Calculated properties

According to r2SCAN+SOC, Ca2La4PdPt5 in I4/mmm (remark: doubtful: it includes the strain energy of another functional's geometry) has an energy of mixing from CaLa2Pd3 and CaLa2Pt3 in the P4/mmm structure of -4.857 meV/atom.